Simulation summary

Crystal & Space group & Theory & Remark & Magnetic moment [μB/atom] \\
\hline
FeIn$_{31}$O$_{48}$ & R-3 & r2SCAN & the magnetic order is undecided & 0.06 \\
Sc2Te3 & R-3m & r2SCAN & - & 0.00 \\
MoIr$_{5}$Pt$_{3}$ & R-3m & r2SCAN & - & 0.00 \\
GaC2H6TeCl & P1 & r2SCAN+rVV10 & - & 0.00 \\